Relaxed structures from a DFT study of interstitial N at the 1/2⟨111⟩ 71° mixed dislocation in Ta (Im-3m)

They can include metastable forms and reference structures, such as a clean host or a free molecule. Learned potentials proposed many of the starting structures, and made any amorphous part.

The defect in the dipole's cell (NTa414), relaxed in PBEsol with the first 219 atoms held:
415
Lattice="30.8487 0 -0.4737 1.2608 27.9065 0.4453 0 0 8.5265" pbc="T T T"
Ta 18.21 3.347 -0.18
Ta 30.353 10.195 -0.191
Ta 22.396 5.496 -0.124
Ta 30.56 5.538 -0.113
Ta 26.447 7.771 -0.126
Ta 18.468 7.927 -0.065
Ta 22.48 10.155 -0.084
Ta 14.782 10.532 0.032
Ta 18.66 12.712 -0.027
Ta 14.874 15.332 0.028
Ta 7.152 10.682 0.148
Ta 10.999 13.112 0.087
Ta 3.541 8.005 0.234
Ta 10.897 8.396 0.165
Ta 4.018 3.467 0.433
Ta 8.194 5.916 0.442
Ta 8.321 1.388 0.553
Ta 16.731 1.161 0.71
Ta 12.544 3.618 0.685
Ta 20.988 3.244 0.791
Ta 25.112 5.465 0.83
Ta 16.938 5.655 0.817
Ta 29.119 7.811 0.797
Ta 25.105 10.104 0.831
Ta 21.11 7.844 0.857
Ta 17.312 10.373 0.935
Ta 21.218 12.58 0.885
Ta 17.432 15.199 0.94
Ta 13.34 8.198 1.018
Ta 13.573 13.009 0.996
Ta 13.613 17.757 0.997
Ta 17.624 19.985 0.979
Ta 13.698 22.417 1.038
Ta 6.077 8.172 1.098
Ta 9.707 10.812 1.052
Ta 5.829 12.969 1.112
Ta 9.69 15.467 1.05
Ta 17.883 24.565 1.094
Ta 13.751 26.983 1.077
Ta 2.086 10.318 1.183
Ta 2.459 5.63 1.303
Ta 6.875 3.611 1.431
Ta 11.108 1.388 1.567
Ta 15.388 3.482 1.689
Ta 11.217 5.923 1.664
Ta 27.736 10.117 1.745
Ta 19.676 5.563 1.765
Ta 23.771 7.785 1.788
Ta 19.88 10.25 1.843
Ta 19.973 15.05 1.85
Ta 15.867 8.04 1.885
Ta 8.526 8.387 1.937
Ta 16.119 12.861 1.906
Ta 16.213 17.662 1.913
Ta 12.26 10.707 1.957
Ta 8.401 13.1 2.016
Ta 12.291 15.434 1.957
Ta 12.322 20.127 1.968
Ta 16.417 22.349 1.992
Ta 12.353 24.729 1.994
Ta 4.626 10.489 2.079
Ta 16.543 26.885 2.065
Ta 0.925 7.888 2.187
Ta 5.258 5.752 2.266
Ta 9.711 3.66 2.478
Ta 13.907 1.295 2.568
Ta 18.21 3.347 2.662
Ta 22.396 5.496 2.718
Ta 30.56 5.538 2.73
Ta 14.147 5.773 2.69
Ta 26.447 7.771 2.716
Ta 30.353 10.195 2.651
Ta 18.468 7.927 2.778
Ta 22.48 10.155 2.758
Ta 18.66 12.712 2.816
Ta 18.779 17.539 2.821
Ta 14.782 10.532 2.874
Ta 10.998 13.112 2.929
Ta 14.874 15.332 2.871
Ta 10.988 17.809 2.925
Ta 14.983 20.069 2.899
Ta 10.982 22.448 2.926
Ta 10.978 27.022 2.926
Ta 10.897 8.396 3.007
Ta 7.152 10.682 2.99
Ta 15.106 24.668 2.965
Ta 3.541 8.005 3.076
Ta 4.018 3.467 3.275
Ta 8.194 5.916 3.284
Ta 8.321 1.388 3.396
Ta 12.544 3.618 3.527
Ta 16.731 1.161 3.552
Ta 20.988 3.244 3.633
Ta 29.119 7.81 3.639
Ta 25.112 5.465 3.672
Ta 16.938 5.655 3.659
Ta 21.11 7.844 3.699
Ta 25.105 10.104 3.673
Ta 21.218 12.58 3.727
Ta 17.312 10.373 3.777
Ta 13.573 13.009 3.838
Ta 17.432 15.2 3.783
Ta 13.613 17.757 3.839
Ta 17.624 19.985 3.821
Ta 6.078 8.172 3.94
Ta 13.341 8.199 3.86
Ta 9.707 10.812 3.894
Ta 9.69 15.466 3.893
Ta 13.698 22.417 3.88
Ta 17.883 24.565 3.937
Ta 13.751 26.983 3.919
Ta 2.086 10.318 4.026
Ta 5.829 12.969 3.954
Ta 2.459 5.63 4.145
Ta 6.875 3.611 4.273
Ta 11.108 1.388 4.409
Ta 15.388 3.482 4.531
Ta 11.216 5.923 4.506
Ta 19.676 5.563 4.607
Ta 23.771 7.785 4.63
Ta 27.736 10.117 4.587
Ta 15.867 8.04 4.727
Ta 19.88 10.25 4.685
Ta 16.119 12.861 4.748
Ta 19.973 15.05 4.692
Ta 8.527 8.387 4.779
Ta 12.26 10.707 4.799
Ta 12.291 15.434 4.799
Ta 16.213 17.662 4.755
Ta 12.322 20.127 4.81
Ta 16.417 22.349 4.834
Ta 12.353 24.729 4.836
Ta 4.626 10.489 4.921
Ta 8.401 13.1 4.858
Ta 16.543 26.885 4.907
Ta 0.925 7.888 5.029
Ta 5.258 5.752 5.108
Ta 9.711 3.66 5.32
Ta 13.907 1.295 5.41
Ta 18.21 3.347 5.504
Ta 14.147 5.773 5.532
Ta 30.353 10.195 5.493
Ta 22.396 5.496 5.561
Ta 30.56 5.538 5.572
Ta 26.447 7.771 5.558
Ta 18.468 7.927 5.62
Ta 22.48 10.155 5.601
Ta 14.782 10.532 5.716
Ta 18.66 12.712 5.658
Ta 14.874 15.332 5.713
Ta 18.779 17.539 5.664
Ta 14.984 20.069 5.741
Ta 10.897 8.396 5.849
Ta 7.152 10.682 5.833
Ta 10.999 13.113 5.771
Ta 10.988 17.809 5.767
Ta 10.982 22.448 5.768
Ta 15.106 24.668 5.807
Ta 10.978 27.022 5.768
Ta 3.541 8.005 5.918
Ta 4.018 3.467 6.117
Ta 8.194 5.916 6.127
Ta 8.321 1.388 6.238
Ta 16.731 1.161 6.394
Ta 12.544 3.618 6.369
Ta 20.988 3.244 6.476
Ta 25.112 5.465 6.514
Ta 16.938 5.655 6.501
Ta 21.11 7.843 6.541
Ta 29.119 7.811 6.482
Ta 25.105 10.104 6.515
Ta 17.312 10.373 6.619
Ta 21.218 12.58 6.569
Ta 17.432 15.199 6.625
Ta 13.341 8.198 6.702
Ta 9.707 10.812 6.736
Ta 13.573 13.009 6.68
Ta 9.69 15.467 6.735
Ta 13.613 17.757 6.681
Ta 17.624 19.985 6.663
Ta 13.698 22.417 6.722
Ta 6.077 8.172 6.782
Ta 5.829 12.969 6.796
Ta 17.883 24.565 6.779
Ta 13.751 26.983 6.761
Ta 2.086 10.318 6.868
Ta 2.459 5.63 6.987
Ta 6.875 3.611 7.115
Ta 11.108 1.388 7.251
Ta 11.217 5.923 7.347
Ta 15.388 3.482 7.373
Ta 19.676 5.563 7.45
Ta 27.736 10.117 7.43
Ta 23.771 7.785 7.473
Ta 19.88 10.25 7.527
Ta 19.973 15.05 7.534
Ta 15.867 8.04 7.57
Ta 8.527 8.387 7.621
Ta 12.26 10.707 7.641
Ta 16.119 12.861 7.591
Ta 12.291 15.434 7.642
Ta 16.213 17.662 7.598
Ta 8.401 13.1 7.7
Ta 12.322 20.127 7.653
Ta 16.417 22.349 7.676
Ta 12.353 24.729 7.678
Ta 16.543 26.885 7.75
Ta 4.626 10.49 7.763
Ta 0.925 7.888 7.871
Ta 5.258 5.752 7.95
Ta 9.712 3.66 8.162
Ta 13.907 1.295 8.252
Ta 14.147 5.772 8.374
Ta 18.779 17.539 8.505
Ta 10.988 17.809 8.61
Ta 14.983 20.069 8.584
Ta 10.982 22.448 8.611
Ta 15.106 24.668 8.65
Ta 10.978 27.022 8.611
Ta 22.345 0.93 -0.157
Ta 30.261 14.956 -0.206
Ta 26.485 3.179 -0.101
Ta 26.405 12.44 -0.135
Ta 22.516 14.894 -0.076
Ta 26.368 17.074 -0.116
Ta 30.687 1.026 -0.035
Ta 19.156 22.26 0.101
Ta 3.279 12.803 0.205
Ta 19.364 26.752 0.208
Ta 23.545 24.303 0.255
Ta 27.78 26.528 0.38
Ta 27.633 21.926 0.639
Ta 25.118 0.891 0.837
Ta 29.004 12.506 0.766
Ta 25.091 14.784 0.837
Ta 28.93 17.231 0.762
Ta 25.164 19.522 0.791
Ta 29.243 3.232 0.865
Ta 21.302 17.372 0.892
Ta 1.276 24.48 0.939
Ta 5.421 26.905 0.946
Ta 9.648 20.137 1.037
Ta 5.555 22.373 1.013
Ta 9.609 24.734 1.017
Ta 5.734 17.716 1.09
Ta 1.671 19.929 1.093
Ta 21.944 22.139 1.082
Ta 1.954 15.128 1.167
Ta 22.185 26.62 1.197
Ta 26.358 24.282 1.324
Ta 2.681 1.163 1.413
Ta 30.792 22.201 1.411
Ta 30.575 26.621 1.353
Ta 31.443 17.453 1.647
Ta 19.55 1.028 1.695
Ta 27.694 14.803 1.744
Ta 27.891 0.923 1.829
Ta 23.741 3.182 1.765
Ta 27.83 5.48 1.784
Ta 23.801 12.472 1.802
Ta 23.819 17.193 1.817
Ta 27.524 19.461 1.873
Ta 20.217 19.873 1.876
Ta 4.084 24.599 1.908
Ta 8.211 26.991 1.934
Ta 8.354 17.792 2.005
Ta 4.31 20.023 2.011
Ta 8.268 22.429 1.969
Ta 0.729 12.642 2.144
Ta 4.506 15.281 2.072
Ta 20.704 24.432 2.079
Ta 24.865 21.992 2.153
Ta 24.983 26.534 2.21
Ta 1.183 3.332 2.305
Ta 5.521 1.296 2.395
Ta 29.217 24.323 2.369
Ta 30.262 14.961 2.634
Ta 29.983 19.77 2.629
Ta 22.342 0.93 2.687
Ta 26.486 3.178 2.742
Ta 26.404 12.442 2.708
Ta 26.364 17.068 2.727
Ta 30.691 1.03 2.806
Ta 22.515 14.896 2.765
Ta 22.727 19.698 2.75
Ta 2.575 26.769 2.809
Ta 6.973 20.095 2.946
Ta 2.803 22.292 2.891
Ta 19.156 22.259 2.944
Ta 6.858 24.684 2.885
Ta 3.278 12.802 3.047
Ta 7.087 15.406 2.985
Ta 3.139 17.603 3.014
Ta 23.554 24.298 3.1
Ta 19.363 26.751 3.05
Ta 27.778 26.525 3.23
Ta 27.938 21.994 3.419
Ta 29.004 12.507 3.608
Ta 28.92 17.24 3.608
Ta 25.16 19.505 3.632
Ta 25.116 0.888 3.681
Ta 29.243 3.233 3.708
Ta 25.091 14.788 3.681
Ta 21.302 17.373 3.734
Ta 1.253 24.461 3.764
Ta 5.418 26.901 3.788
Ta 5.733 17.715 3.931
Ta 1.698 19.913 3.936
Ta 9.648 20.137 3.878
Ta 21.953 22.138 3.921
Ta 5.544 22.373 3.853
Ta 9.61 24.734 3.858
Ta 1.96 15.117 4.011
Ta 22.194 26.613 4.043
Ta 26.413 24.244 4.171
Ta 30.594 26.629 4.204
Ta 2.685 1.168 4.253
Ta 30.885 22.17 4.257
Ta 19.553 1.025 4.537
Ta 31.451 17.439 4.487
Ta 23.741 3.18 4.609
Ta 27.83 5.48 4.625
Ta 23.801 12.472 4.645
Ta 27.692 14.803 4.585
Ta 27.891 0.921 4.672
Ta 23.818 17.187 4.659
Ta 27.516 19.541 4.709
Ta 20.213 19.873 4.717
Ta 4.092 24.6 4.744
Ta 8.357 17.79 4.846
Ta 8.268 22.429 4.81
Ta 8.212 26.991 4.775
Ta 4.51 15.279 4.915
Ta 4.33 20.017 4.851
Ta 20.712 24.429 4.919
Ta 0.729 12.64 4.987
Ta 24.92 21.973 4.987
Ta 1.183 3.333 5.148
Ta 25.004 26.511 5.056
Ta 5.523 1.299 5.237
Ta 29.271 24.303 5.189
Ta 30.007 19.746 5.445
Ta 22.348 0.925 5.529
Ta 30.262 14.957 5.477
Ta 30.69 1.031 5.649
Ta 26.488 3.175 5.584
Ta 26.405 12.441 5.55
Ta 22.515 14.893 5.608
Ta 26.377 17.085 5.565
Ta 22.719 19.7 5.586
Ta 2.6 26.786 5.649
Ta 2.833 22.292 5.73
Ta 6.868 24.688 5.726
Ta 7.09 15.404 5.827
Ta 6.984 20.093 5.787
Ta 19.158 22.26 5.786
Ta 3.278 12.803 5.89
Ta 3.149 17.596 5.862
Ta 23.572 24.286 5.94
Ta 19.365 26.749 5.892
Ta 27.793 26.51 6.081
Ta 28.115 21.971 6.305
Ta 28.935 17.241 6.448
Ta 25.122 0.882 6.522
Ta 29.245 3.235 6.55
Ta 29.004 12.508 6.45
Ta 25.094 14.785 6.521
Ta 25.129 19.487 6.471
Ta 21.299 17.371 6.575
Ta 1.31 24.53 6.591
Ta 5.427 26.906 6.632
Ta 9.651 20.137 6.721
Ta 5.562 22.374 6.692
Ta 9.613 24.735 6.701
Ta 5.736 17.714 6.775
Ta 1.727 19.887 6.775
Ta 21.956 22.137 6.769
Ta 1.957 15.123 6.853
Ta 22.194 26.615 6.882
Ta 31.117 22.197 6.992
Ta 26.417 24.229 7.006
Ta 2.686 1.168 7.099
Ta 30.59 26.636 7.054
Ta 31.453 17.456 7.345
Ta 19.552 1.028 7.379
Ta 23.739 3.183 7.449
Ta 27.693 14.807 7.427
Ta 27.891 0.926 7.511
Ta 27.829 5.479 7.467
Ta 23.801 12.472 7.487
Ta 23.814 17.186 7.501
Ta 27.489 19.438 7.517
Ta 20.216 19.872 7.56
Ta 4.102 24.606 7.59
Ta 8.213 26.992 7.618
Ta 8.356 17.791 7.689
Ta 4.331 20.021 7.698
Ta 8.272 22.429 7.653
Ta 0.73 12.641 7.829
Ta 4.509 15.277 7.756
Ta 24.839 21.986 7.818
Ta 20.711 24.433 7.763
Ta 24.997 26.518 7.892
Ta 1.184 3.334 7.99
Ta 29.257 24.241 8.045
Ta 5.523 1.299 8.079
N 29.432 22.061 8.174
Ta 29.923 19.893 8.269
Ta 22.726 19.699 8.438
Ta 2.589 26.776 8.497
Ta 6.98 20.093 8.631
Ta 2.868 22.296 8.59
Ta 6.863 24.689 8.568
Ta 7.088 15.405 8.669
Ta 3.144 17.603 8.707

The defect in the dipole's cell (NTa414), relaxed in PBEsol with the first 216 atoms held:
415
Lattice="30.8487 0 -0.4737 1.2608 27.9065 0.4453 0 0 8.5265" pbc="T T T"
Ta 18.21 3.347 -0.18
Ta 30.353 10.195 -0.191
Ta 22.396 5.496 -0.124
Ta 26.447 7.771 -0.126
Ta 18.468 7.927 -0.065
Ta 22.48 10.155 -0.084
Ta 14.782 10.532 0.032
Ta 18.66 12.712 -0.027
Ta 14.874 15.332 0.028
Ta 7.152 10.682 0.148
Ta 10.999 13.112 0.087
Ta 7.092 15.407 0.147
Ta 3.541 8.005 0.234
Ta 10.897 8.396 0.165
Ta 3.28 12.8 0.208
Ta 8.194 5.916 0.442
Ta 8.321 1.388 0.553
Ta 16.731 1.161 0.71
Ta 12.544 3.618 0.685
Ta 16.938 5.655 0.817
Ta 29.119 7.811 0.797
Ta 25.105 10.104 0.831
Ta 21.11 7.844 0.857
Ta 17.312 10.373 0.935
Ta 21.218 12.58 0.885
Ta 17.432 15.199 0.94
Ta 13.34 8.198 1.018
Ta 13.573 13.009 0.996
Ta 13.613 17.757 0.997
Ta 9.647 20.142 1.04
Ta 13.698 22.417 1.038
Ta 9.606 24.735 1.019
Ta 6.077 8.172 1.098
Ta 9.707 10.812 1.052
Ta 5.829 12.969 1.112
Ta 9.69 15.467 1.05
Ta 13.751 26.983 1.077
Ta 2.086 10.318 1.183
Ta 2.459 5.63 1.303
Ta 6.875 3.611 1.431
Ta 11.108 1.388 1.567
Ta 15.388 3.482 1.689
Ta 11.217 5.923 1.664
Ta 27.736 10.117 1.745
Ta 19.676 5.563 1.765
Ta 23.771 7.785 1.788
Ta 19.88 10.25 1.843
Ta 23.802 12.478 1.799
Ta 19.973 15.05 1.85
Ta 15.867 8.04 1.885
Ta 8.526 8.387 1.937
Ta 16.119 12.861 1.906
Ta 16.213 17.662 1.913
Ta 12.26 10.707 1.957
Ta 8.401 13.1 2.016
Ta 12.291 15.434 1.957
Ta 8.356 17.796 2.011
Ta 12.322 20.127 1.968
Ta 16.417 22.349 1.992
Ta 12.353 24.729 1.994
Ta 4.626 10.489 2.079
Ta 16.543 26.885 2.065
Ta 0.925 7.888 2.187
Ta 5.258 5.752 2.266
Ta 9.711 3.66 2.478
Ta 13.907 1.295 2.568
Ta 18.21 3.347 2.662
Ta 22.396 5.496 2.718
Ta 14.147 5.773 2.69
Ta 26.447 7.771 2.716
Ta 30.353 10.195 2.651
Ta 18.468 7.927 2.778
Ta 22.48 10.155 2.758
Ta 18.66 12.712 2.816
Ta 14.782 10.532 2.874
Ta 10.998 13.112 2.929
Ta 14.874 15.332 2.871
Ta 10.988 17.809 2.925
Ta 14.983 20.069 2.899
Ta 10.982 22.448 2.926
Ta 10.978 27.022 2.926
Ta 10.897 8.396 3.007
Ta 7.152 10.682 2.99
Ta 7.092 15.407 2.989
Ta 15.106 24.668 2.965
Ta 3.541 8.005 3.076
Ta 3.28 12.8 3.051
Ta 8.194 5.916 3.284
Ta 8.321 1.388 3.396
Ta 12.544 3.618 3.527
Ta 16.731 1.161 3.552
Ta 29.119 7.81 3.639
Ta 16.938 5.655 3.659
Ta 21.11 7.844 3.699
Ta 25.105 10.104 3.673
Ta 21.218 12.58 3.727
Ta 17.312 10.373 3.777
Ta 13.573 13.009 3.838
Ta 17.432 15.2 3.783
Ta 13.613 17.757 3.839
Ta 6.078 8.172 3.94
Ta 13.341 8.199 3.86
Ta 9.707 10.812 3.894
Ta 9.69 15.466 3.893
Ta 9.647 20.142 3.882
Ta 13.698 22.417 3.88
Ta 9.606 24.735 3.861
Ta 13.751 26.983 3.919
Ta 2.086 10.318 4.026
Ta 5.829 12.969 3.954
Ta 2.459 5.63 4.145
Ta 6.875 3.611 4.273
Ta 11.108 1.388 4.409
Ta 15.388 3.482 4.531
Ta 11.216 5.923 4.506
Ta 19.676 5.563 4.607
Ta 23.771 7.785 4.63
Ta 27.736 10.117 4.587
Ta 23.802 12.478 4.641
Ta 15.867 8.04 4.727
Ta 19.88 10.25 4.685
Ta 16.119 12.861 4.748
Ta 19.973 15.05 4.692
Ta 8.527 8.387 4.779
Ta 12.26 10.707 4.799
Ta 12.291 15.434 4.799
Ta 16.213 17.662 4.755
Ta 12.322 20.127 4.81
Ta 16.417 22.349 4.834
Ta 12.353 24.729 4.836
Ta 4.626 10.489 4.921
Ta 8.401 13.1 4.858
Ta 8.356 17.796 4.853
Ta 16.543 26.885 4.907
Ta 0.925 7.888 5.029
Ta 5.258 5.752 5.108
Ta 9.711 3.66 5.32
Ta 13.907 1.295 5.41
Ta 18.21 3.347 5.504
Ta 14.147 5.773 5.532
Ta 30.353 10.195 5.493
Ta 22.396 5.496 5.561
Ta 26.447 7.771 5.558
Ta 18.468 7.927 5.62
Ta 22.48 10.155 5.601
Ta 14.782 10.532 5.716
Ta 18.66 12.712 5.658
Ta 14.874 15.332 5.713
Ta 14.984 20.069 5.741
Ta 10.897 8.396 5.849
Ta 7.152 10.682 5.833
Ta 10.999 13.113 5.771
Ta 7.092 15.407 5.831
Ta 10.988 17.809 5.767
Ta 10.982 22.448 5.768
Ta 15.106 24.668 5.807
Ta 10.978 27.022 5.768
Ta 3.541 8.005 5.918
Ta 3.28 12.8 5.893
Ta 8.194 5.916 6.127
Ta 8.321 1.388 6.238
Ta 16.731 1.161 6.394
Ta 12.544 3.618 6.369
Ta 16.938 5.655 6.501
Ta 21.11 7.843 6.541
Ta 29.119 7.811 6.482
Ta 25.105 10.104 6.515
Ta 17.312 10.373 6.619
Ta 21.218 12.58 6.569
Ta 17.432 15.199 6.625
Ta 13.341 8.198 6.702
Ta 9.707 10.812 6.736
Ta 13.573 13.009 6.68
Ta 9.69 15.467 6.735
Ta 13.613 17.757 6.681
Ta 9.647 20.142 6.724
Ta 13.698 22.417 6.722
Ta 9.606 24.735 6.703
Ta 6.077 8.172 6.782
Ta 5.829 12.969 6.796
Ta 13.751 26.983 6.761
Ta 2.086 10.318 6.868
Ta 2.459 5.63 6.987
Ta 6.875 3.611 7.115
Ta 11.108 1.388 7.251
Ta 11.217 5.923 7.347
Ta 15.388 3.482 7.373
Ta 19.676 5.563 7.45
Ta 27.736 10.117 7.43
Ta 23.771 7.785 7.473
Ta 19.88 10.25 7.527
Ta 23.802 12.478 7.484
Ta 19.973 15.05 7.534
Ta 15.867 8.04 7.57
Ta 8.527 8.387 7.621
Ta 12.26 10.707 7.641
Ta 16.119 12.861 7.591
Ta 12.291 15.434 7.642
Ta 16.213 17.662 7.598
Ta 8.401 13.1 7.7
Ta 8.356 17.796 7.695
Ta 12.322 20.127 7.653
Ta 16.417 22.349 7.676
Ta 12.353 24.729 7.678
Ta 16.543 26.885 7.75
Ta 4.626 10.49 7.763
Ta 0.925 7.888 7.871
Ta 5.258 5.752 7.95
Ta 9.712 3.66 8.162
Ta 13.907 1.295 8.252
Ta 14.147 5.772 8.374
Ta 10.988 17.809 8.61
Ta 14.983 20.069 8.584
Ta 10.982 22.448 8.611
Ta 15.106 24.668 8.65
Ta 10.978 27.022 8.611
Ta 22.335 0.938 -0.163
Ta 30.269 14.92 -0.208
Ta 26.489 3.192 -0.104
Ta 30.561 5.543 -0.112
Ta 26.397 12.444 -0.136
Ta 22.519 14.912 -0.085
Ta 30.711 1.041 -0.024
Ta 19.148 22.252 0.096
Ta 23.535 24.304 0.207
Ta 19.355 26.753 0.201
Ta 27.838 22.066 0.276
Ta 4.023 3.468 0.435
Ta 27.73 26.609 0.403
Ta 28.952 17.181 0.745
Ta 25.242 19.53 0.742
Ta 25.098 0.921 0.843
Ta 20.984 3.247 0.792
Ta 25.11 5.469 0.831
Ta 28.996 12.497 0.762
Ta 25.087 14.81 0.824
Ta 29.248 3.241 0.869
Ta 21.326 17.393 0.886
Ta 17.631 19.981 0.983
Ta 21.923 22.153 1.047
Ta 5.515 22.376 1.026
Ta 1.232 24.448 0.988
Ta 5.394 26.886 0.957
Ta 5.747 17.723 1.107
Ta 17.874 24.566 1.09
Ta 1.976 15.099 1.176
Ta 1.728 19.892 1.161
Ta 22.182 26.62 1.188
Ta 26.369 24.271 1.273
Ta 2.687 1.157 1.426
Ta 30.59 26.645 1.401
Ta 30.769 22.133 1.458
Ta 19.546 1.032 1.692
Ta 27.681 14.798 1.727
Ta 31.492 17.387 1.659
Ta 27.645 19.515 1.72
Ta 27.886 0.94 1.839
Ta 23.735 3.191 1.767
Ta 27.832 5.483 1.783
Ta 23.842 17.227 1.791
Ta 20.247 19.874 1.884
Ta 4.035 24.57 1.931
Ta 8.197 26.983 1.937
Ta 4.323 20.03 2.049
Ta 24.82 22.017 2.018
Ta 8.257 22.435 1.972
Ta 0.73 12.621 2.14
Ta 4.525 15.274 2.081
Ta 20.675 24.442 2.061
Ta 24.983 26.539 2.198
Ta 1.188 3.33 2.309
Ta 5.515 1.289 2.402
Ta 29.201 24.299 2.378
Ta 30.272 14.905 2.631
Ta 22.335 0.938 2.68
Ta 26.488 3.181 2.741
Ta 30.561 5.539 2.731
Ta 26.397 12.443 2.704
Ta 26.385 17.11 2.694
Ta 30.072 19.667 2.663
Ta 30.695 1.015 2.814
Ta 22.52 14.914 2.759
Ta 18.789 17.539 2.823
Ta 22.806 19.736 2.761
Ta 2.571 26.749 2.84
Ta 2.745 22.275 2.921
Ta 19.143 22.252 2.937
Ta 6.835 24.675 2.893
Ta 3.18 17.584 3.048
Ta 6.974 20.109 2.96
Ta 23.519 24.314 3.049
Ta 19.352 26.757 3.043
Ta 27.815 21.962 3.138
Ta 27.773 26.524 3.237
Ta 4.02 3.465 3.277
Ta 20.985 3.247 3.635
Ta 28.996 12.493 3.605
Ta 28.971 17.139 3.579
Ta 25.291 19.582 3.613
Ta 25.111 0.892 3.684
Ta 29.248 3.231 3.71
Ta 25.112 5.466 3.673
Ta 25.087 14.803 3.663
Ta 21.326 17.392 3.727
Ta 17.629 19.98 3.825
Ta 1.185 24.426 3.824
Ta 5.394 26.881 3.802
Ta 5.747 17.723 3.95
Ta 21.895 22.148 3.888
Ta 5.521 22.375 3.868
Ta 17.876 24.568 3.934
Ta 1.976 15.1 4.019
Ta 1.723 19.889 4
Ta 22.174 26.628 4.03
Ta 26.34 24.23 4.092
Ta 30.573 26.606 4.232
Ta 2.679 1.147 4.266
Ta 30.774 22.118 4.273
Ta 19.548 1.031 4.534
Ta 31.501 17.389 4.512
Ta 27.698 19.351 4.532
Ta 23.737 3.188 4.607
Ta 27.831 5.481 4.625
Ta 27.681 14.788 4.572
Ta 23.85 17.237 4.629
Ta 27.893 0.932 4.674
Ta 20.24 19.87 4.724
Ta 8.259 22.434 4.816
Ta 4.027 24.562 4.779
Ta 8.196 26.982 4.78
Ta 4.525 15.273 4.922
Ta 4.315 20.032 4.893
Ta 24.653 22.021 4.854
Ta 20.676 24.444 4.905
Ta 0.731 12.623 4.983
Ta 24.985 26.53 5.041
Ta 1.19 3.33 5.148
Ta 5.514 1.287 5.243
Ta 29.146 24.234 5.229
Ta 22.34 0.933 5.522
Ta 26.398 12.443 5.547
Ta 30.27 14.908 5.479
Ta 26.394 17.076 5.545
Ta 30.067 19.69 5.517
Ta 26.485 3.187 5.582
Ta 30.56 5.538 5.572
Ta 22.52 14.914 5.599
Ta 22.787 19.73 5.599
Ta 30.706 1.034 5.653
Ta 18.788 17.538 5.667
Ta 6.833 24.673 5.736
Ta 2.562 26.743 5.679
Ta 6.971 20.109 5.803
Ta 27.442 21.788 5.835
Ta 2.736 22.274 5.767
Ta 19.14 22.253 5.781
Ta 3.18 17.583 5.89
Ta 23.514 24.321 5.901
Ta 19.352 26.755 5.886
Ta 4.022 3.467 6.118
Ta 27.778 26.556 6.057
Ta 28.998 12.492 6.449
Ta 28.963 17.17 6.442
Ta 25.263 19.525 6.426
Ta 25.108 0.906 6.522
Ta 20.984 3.249 6.476
Ta 25.111 5.47 6.515
Ta 25.085 14.803 6.507
Ta 29.244 3.24 6.554
Ta 21.326 17.391 6.569
Ta 5.396 26.882 6.644
Ta 17.626 19.98 6.668
Ta 21.906 22.149 6.736
Ta 5.514 22.375 6.712
Ta 1.191 24.431 6.661
Ta 5.746 17.724 6.792
Ta 1.712 19.891 6.841
Ta 17.872 24.568 6.776
Ta 1.977 15.099 6.858
Ta 22.175 26.627 6.874
N 28.494 23.098 6.989
Ta 26.446 24.233 6.951
Ta 30.622 26.682 7.043
Ta 2.687 1.155 7.108
Ta 30.565 22.166 7.121
Ta 31.5 17.383 7.345
Ta 19.548 1.033 7.377
Ta 23.736 3.193 7.447
Ta 27.683 14.793 7.416
Ta 27.655 19.5 7.439
Ta 27.896 0.955 7.519
Ta 27.831 5.487 7.467
Ta 23.846 17.226 7.481
Ta 20.237 19.869 7.566
Ta 4.028 24.566 7.617
Ta 8.198 26.983 7.622
Ta 4.314 20.033 7.735
Ta 24.808 22.002 7.709
Ta 8.258 22.435 7.657
Ta 20.68 24.44 7.747
Ta 0.729 12.624 7.825
Ta 4.524 15.275 7.766
Ta 24.972 26.544 7.874
Ta 1.191 3.335 7.992
Ta 5.516 1.29 8.085
Ta 29.315 24.548 8.178
Ta 26.394 17.101 8.383
Ta 22.783 19.736 8.439
Ta 30.082 19.673 8.362
Ta 18.788 17.538 8.509
Ta 2.576 26.762 8.518
Ta 6.972 20.109 8.644
Ta 2.729 22.279 8.599
Ta 6.836 24.675 8.578
Ta 3.177 17.587 8.732
